First-principles data

At the DFT-r2SCAN level, Ir<sub>2</sub>HfSi (space group Cmcm) shows an Ir 5d contribution to N(E<sub>F</sub>) in states per eV per Ir atom of 0.70, a Hf 5d contribution to N(E<sub>F</sub>) in states per eV per Hf atom of 0.46 and a Si 3p contribution to N(E<sub>F</sub>) in states per eV per Si atom of 0.20. According to DFT-r2SCAN, Ti<sub>5</sub>Co<sub>4</sub>Rh (space group P4/mmm) has a Ti 3d contribution to N(E<sub>F</sub>) in states per eV per Ti atom of 0.78, a Co 3d contribution to N(E<sub>F</sub>) in states per eV per Co atom of 0.19 and a Rh 4d contribution to N(E<sub>F</sub>) in states per eV per Rh atom of 0.42. At the r2SCAN+rVV10 level, Ba<sub>5</sub>GeBr<sub>5</sub> (space group C2/m) shows a Ba 5d contribution to N(E<sub>F</sub>) in states per eV per Ba atom of 0.61, a Ge 4s contribution to N(E<sub>F</sub>) in states per eV per Ge atom of 0.001, a Ge 4p contribution to N(E<sub>F</sub>) in states per eV per Ge atom of 0.080 and a Br 4p contribution to N(E<sub>F</sub>) in states per eV per Br atom of 0.018. According to DFT-r2SCAN, Sc<sub>2</sub>AgSi<sub>3</sub> (space group Fmmm) has a Sc 3d contribution to N(E<sub>F</sub>) in states per eV per Sc atom of 0.63, an Ag 4d contribution to N(E<sub>F</sub>) in states per eV per Ag atom of 0.044 and a Si 3p contribution to N(E<sub>F</sub>) in states per eV per Si atom of 0.096.